DFT results

With HSE06 + transition-state theory with r2SCAN prefactors, we obtain for vacant O site in low-density amorphous InGaZnO4 (mass density 5.53 g/cm³) (S6 (168-atom structural model)) (remark: a learned potential made the glass; not checked against measurements) a log D (base 10, D in cm²/s) for the +2 charge state at 100 °C of -19.4, a log D (base 10, D in cm²/s) for the +2 charge state at 200 °C of -15.7, a log D (base 10, D in cm²/s) for the +2 charge state at 300 °C of -13.2 and a log D (base 10, D in cm²/s) for the +2 charge state at 400 °C of -11.5.